Calculated properties

GaHfRh6 in P4/mmm, #123 / PET-OMat-S (machine-learned potential) / Hill-averaged shear modulus G_H: 81.32 GPa / VRH Young's modulus: 215.7 GPa / C11: 340.1 GPa / C12: 102.9 GPa / C13: 176.7 GPa / C33: 266.3 GPa
Hf2SSe2Te in Pm, #6 / vdW-DF3-opt2 / volume: 25.7 Å^3/atom
MgGeF4 in Amm2 / PBEsol / volume: 11.8 Å^3/atom
AlGaIn4N6 in P3m1, #156 / PET-OMAD-S+D3(BJ) (machine-learned potential) / Hill-averaged shear modulus G_H: 59.45 GPa / VRH Young's modulus: 157.8 GPa / C11: 230.8 GPa / C12: 112.5 GPa / C13: 100.5 GPa / C33: 283.5 GPa
GeSc2Se in R-3m, #166, on the lattice of Sc2GeS / r2SCAN / electrical resistivity at 300 K: 19.0 μΩ·cm
Cl4MoOTl in C2, #5, +0.75% biaxial strain in the (100) plane / r2SCAN / largest single-site spin moment (m_max): 0.467 μB
Mg4STe2Se in Pm / HISS / conduction-band effective mass: 0.25 m0
BSiSbN4 in R3 / PBEsol (remark: without LO-TO splitting) / top zone-centre optical mode: 1221 cm^-1
CaGa4Pt2Sr in Amm2, #38 / PET-OMat-S (machine-learned potential) (remark: without LO-TO splitting) / top zone-centre optical mode: 189 cm^-1
AlInS3 in Cmc21, #36 / BEEF-vdW / lowest q = 0 optical phonon frequency ν_opt (minus sign if imaginary): 36.05 cm^-1
RbCsAuBi in Ama2 / r2SCAN+D3(BJ)-ATM (remark: doubtful) / harmonic average of the effective mass of holes over crystal directions: 1.599 m0
CaGeO8Sr5 in Immm, #71 / PBEsol / average electronic part of the relative permittivity: 3.726 / n_∞ (orientational average): 1.930
CHfSV in P-6m2, #187 / r2SCAN+SOC / E_f: -1.15 eV/atom
AuHfIn in F-43m, #216 / r2SCAN / C44: 71.74 GPa / ν_VRH: 0.296 / polycrystalline longitudinal sound velocity: 4.106 km/s / polycrystalline shear wave velocity: 2.209 km/s / Debye temperature from elastic wave velocities: 261.7 K
Ag2TeI4 in I4/m, +1.6% biaxial strain in the (100) plane, other dimensions held / GFN1-xTB (tight binding) / energy relative to the unstrained structure: 1.804 meV/atom / mean biaxial stress (tension positive): 0.488 GPa
HgMg2Se5Zn2 in R3m, #160 / r2SCAN+D3(BJ)+SOC / volume: 25.0 Å^3/atom